## Pb9TiO11 (space group P4)
r2SCAN+rVV10 results
compression modulus: 34 GPa

## CaV4Se8 (space group F-43m)
r2SCAN results
compression modulus: 52 GPa

## SmAg2Zn3 (space group P6/mmm)
r2SCAN results
compression modulus: 93 GPa

## Ca2In2Se5 (space group P-3m1)
r2SCAN+rVV10 results
compression modulus: 36 GPa

## Sr6YGa(BO3)6 (space group R-3)
r2SCAN results
compression modulus: 91 GPa

## CuHgSI (space group Pna21)
r2SCAN results
compression modulus: 36 GPa

## Cu2HgGeSe3S (space group Cm)
r2SCAN results
compression modulus: 66 GPa

## AgZn2GaSe4 (space group I-42m)
r2SCAN+rVV10 results
compression modulus: 65 GPa

## PbO2 (space group Pnma)
r2SCAN+rVV10 results
compression modulus: 119 GPa
expt.: bulk modulus = 225 GPa (PbCl2 type)

## Ca3Zn2Ge3 (space group Cmcm)
r2SCAN results
compression modulus: 54 GPa

## MgP2 (space group I4122)
r2SCAN results
compression modulus: 50 GPa

## Ba3Sc(CO3)F7 (space group Cmcm)
r2SCAN results
compression modulus: 64 GPa

## Hg2NiTeO6 (space group R-3)
r2SCAN+U results
compression modulus: 154 GPa

## Hf6RePb2 (space group P-62m)
r2SCAN+rVV10 results
compression modulus: 122 GPa

## Li2MnSnSe4 (space group Pc)
r2SCAN results
compression modulus: 33 GPa

## LaRhTeO6 (space group P-31c)
r2SCAN+rVV10 results
compression modulus: 153 GPa

## PtSnS (space group Pca21)
r2SCAN results
compression modulus: 126 GPa

## Nb6Si5 (space group Ibam)
r2SCAN results
compression modulus: 197 GPa

## Cs3AuGe4 (space group Pmmn)
r2SCAN results
compression modulus: 18 GPa

## Pd2Ag (space group Immm)
r2SCAN results
compression modulus: 153 GPa

## Tl3AsSe4 (space group Pnma)
r2SCAN results
compression modulus: 17 GPa

## Y3Mg2Cu3 (space group P63/mcm)
r2SCAN results
compression modulus: 58 GPa

## Y2NiGe6 (space group Cmce)
r2SCAN results
compression modulus: 97 GPa

## CrGa2 (space group C2/c)
r2SCAN results
compression modulus: 80 GPa